Simulation summary

| formula | space group | method | highest zone-center phonon frequency of the computed cell [cm-1] |
|---|---|---|---|
| SrPbO2 | Pmmn, orthorhombic | r²SCAN | 620.4 |